DFT results

| crystal | space group | case | method | remark | isotropic hyperfine parameter a for ²⁷Al [MHz] | b(²⁷Al) = (A_∥ − A_iso)/2 [MHz] |
|---|---|---|---|---|---|---|
| alpha-Al2O3 | R-3c | Zr on Al's site, charge 0, spin 1/2, about C1 symmetry, nucleus: Al with 6 O at 1.84 to 2.01 Å, 3.5 Å from the atom with the most spin | r2SCAN on HSE06 geometries | the isotropic part lacks core polarization | 25.8 | 1.44 |